compound; case; theory; remark; shortest Si–Ru bond length between adsorbate and surface [Å]; shortest H–Ru bond length between adsorbate and surface [Å]; maximum Si–H bond distance in the adsorbate [Å]
SiH3SiH2 adsorbed on Ru/Si-terminated CsCl-type RuSi(110) precovered with 2.1 tmm per nm²; 0.97 nm² cell, tmm: trimethylenemethane; rev-vdW-DF2; a bond is so stretched that an adsorbate may be little more than its pieces; 2.39; 1.70; 1.78